DFT results

Within PET-OMat-S (machine-learned potential), Rh3NiAl6 in Amm2 is found to have an average volume per atom of 14 Å³/atom.
trigonal SSe₉Ti₅ in P3m1 (same cell size and shape as Hf₅SSe₉) was studied in r2SCAN+D3(BJ), where its polycrystalline shear modulus in the Voigt-Reuss-Hill approximation equals 16.32 GPa, its aggregate Young's modulus Y (VRH) equals 35.73 GPa, its elastic constant C11 equals 82.42 GPa, its elastic constant C12 equals 9.18 GPa and its elastic constant C13 equals -0.56 GPa.